Simulation summary

## LaYCo4P4 in No. 12, (001) in-plane biaxial strain of +2%
SevenNet-0 (machine-learned potential) results
strain energy E_s: 6.646 meV atom⁻¹
mean in-plane stress (negative in compression): 3.491 GPa

## Ti2Si3C5 in No. 156, uniaxial strain ∥ [0001]: +1%
DFT (PBEsol) results
strain energy E_s: 1.089 meV atom⁻¹
uniaxial stress σ (positive in tension): 3.079 GPa

## SnSi4C5 in Imm2, -3% biaxial strain in the (001) plane
PET-OMAD-S (machine-learned potential) results
strain energy E_s: 24.22 meV atom⁻¹
mean in-plane stress (negative in compression): -12.04 GPa

## BaReO3 in No. 186, (0001) in-plane biaxial strain of -2%
DFT (PBEsol) results
remark: doubtful
strain energy E_s: 7.053 meV atom⁻¹

## β-quartz silicon dioxide, (10-10) in-plane biaxial strain of -2%
DFT (r2SCAN) results
remark: doubtful
strain energy E_s: 8.215 meV atom⁻¹

## ordered Ga0.5Al0.5N in No. 156, uniaxial strain ∥ [0001]: -1%
SevenNet-l3i5+D3(BJ) (machine-learned potential) results
strain energy E_s: 1.090 meV atom⁻¹
uniaxial stress σ (positive in tension): -3.186 GPa

## yttrium platinum bismuthide in No. 216, (111) in-plane biaxial strain of -1.5%
DFT (LDA) results
strain energy E_s: 6.455 meV atom⁻¹
mean in-plane stress (negative in compression): -2.963 GPa

## Zr3Ge3N8 in No. 146, (0001) in-plane biaxial strain of +2%
DFT (r2SCAN) results
strain energy E_s: 4.563 meV atom⁻¹
mean in-plane stress (negative in compression): 2.798 GPa